First-principles data

Task: estimate the B3LYP-D4/C-PCM result for the transition state in the aqueous cleavage of the Si-Si bond of SiH(OSiH3)(SiH3)-SiH3 (a cluster model of silicon's native oxide) by HF with H3O⁺ (3 further explicit waters, etchant at 1 mol/L, its parts already together, direct path with no adduct; at this point: Si-F forms, Si-Si breaks and 4 H transfers).
Answer: Si–Si distance to the leaving group 2.889 angstrom, imaginary frequency (absolute value) 113 cm^-1, incipient Si–F bond length 1.709 angstrom and forming bond–leaving group bond angle 168 deg